Calculated properties

| crystal | symmetry | functional | remark | energy of mixing from Al4As3Sb and Al4P3Sb in the Cm structure [meV/atom] |
|---|---|---|---|---|
| Al4As2PSb | No. 8 | PBEsol0 | doubtful: it includes the strain energy of another functional's geometry | 6.259 |